Calculated properties

r2SCAN + transition-state theory run on H_i defect in amorphous Ga-Zn oxide, cation ratio Ga:Zn = 1:5, 150-atom supercell, sample 1 (remark: a learned potential made the glass; not checked against measurements) finished: hydrogen/deuterium diffusion coefficient ratio, DH/DD, at 100 °C = 2.0, hydrogen/deuterium diffusion coefficient ratio, DH/DD, at 200 °C = 1.7, hydrogen/deuterium diffusion coefficient ratio, DH/DD, at 300 °C = 1.6, hydrogen/deuterium diffusion coefficient ratio, DH/DD, at 400 °C = 1.5
r2SCAN + transition-state theory run on H interstitial in amorphous In-Ga-Zn-O (In:Ga:Zn = 1:4:1), 174-atom supercell, sample 4 (remark: a learned potential made the glass; not checked against measurements) finished: hydrogen/deuterium diffusion coefficient ratio, DH/DD, at 100 °C = 2.2, hydrogen/deuterium diffusion coefficient ratio, DH/DD, at 200 °C = 1.9, hydrogen/deuterium diffusion coefficient ratio, DH/DD, at 300 °C = 1.8, hydrogen/deuterium diffusion coefficient ratio, DH/DD, at 400 °C = 1.7
r2SCAN + transition-state theory run on interstitial H in amorphous InGaZnO4 of low density (5.24 g/cm³), 168-atom sample no. 1 (remark: a learned potential made the glass; not checked against measurements) finished: hydrogen/deuterium diffusion coefficient ratio, DH/DD, at 100 °C = 1.6, hydrogen/deuterium diffusion coefficient ratio, DH/DD, at 200 °C = 1.6, hydrogen/deuterium diffusion coefficient ratio, DH/DD, at 300 °C = 1.6, hydrogen/deuterium diffusion coefficient ratio, DH/DD, at 400 °C = 1.5
r2SCAN + transition-state theory run on interstitial H in amorphous In-Ga oxide (In:Ga = 3:1), 180-atom sample no. 3 (remark: a learned potential made the glass; not checked against measurements) finished: hydrogen/deuterium diffusion coefficient ratio, DH/DD, at 100 °C = 2.2, hydrogen/deuterium diffusion coefficient ratio, DH/DD, at 200 °C = 1.9, hydrogen/deuterium diffusion coefficient ratio, DH/DD, at 300 °C = 1.7, hydrogen/deuterium diffusion coefficient ratio, DH/DD, at 400 °C = 1.5
r2SCAN + transition-state theory run on H interstitial in amorphous In-Ga-Zn-O (In:Ga:Zn = 1:1:4), 156-atom supercell, sample 6 (remark: a learned potential made the glass; not checked against measurements) finished: hydrogen/deuterium diffusion coefficient ratio, DH/DD, at 100 °C = 1.3, hydrogen/deuterium diffusion coefficient ratio, DH/DD, at 200 °C = 1.3, hydrogen/deuterium diffusion coefficient ratio, DH/DD, at 300 °C = 1.3, hydrogen/deuterium diffusion coefficient ratio, DH/DD, at 400 °C = 1.3
r2SCAN + transition-state theory run on H_i defect in amorphous Ga-Zn oxide, cation ratio Ga:Zn = 2:1, 168-atom supercell, sample 7 (remark: a learned potential made the glass; not checked against measurements) finished: hydrogen/deuterium diffusion coefficient ratio, DH/DD, at 100 °C = 5.3, hydrogen/deuterium diffusion coefficient ratio, DH/DD, at 200 °C = 3.0, hydrogen/deuterium diffusion coefficient ratio, DH/DD, at 300 °C = 2.3, hydrogen/deuterium diffusion coefficient ratio, DH/DD, at 400 °C = 1.9